formula	space group	method	result
Ba2Sr2Ta2O9	P321	HSE06 hybrid DFT	calculated band gap 5.15 eV
Y6WO12	R-3	r2SCAN meta-GGA	net magnetic moment 0.00 μB/atom